| crystal | symmetry | theory | result |
|---|---|---|---|
| Gd2W2O9 | Cmcm | r2SCAN | theoretical least direct gap 2.61 eV; theoretical band gap with spin-orbit coupling 2.47 eV |
| Na₃TiV₃O₈ | C2/m | HSE06 | theoretical least direct gap 2.75 eV |
| CoMn₂O₆ | C2/m | HSE06 | theoretical least direct gap 2.80 eV |
| Sr₃MgCoO₆ | C2/c | HSE06 | theoretical least direct gap 3.20 eV |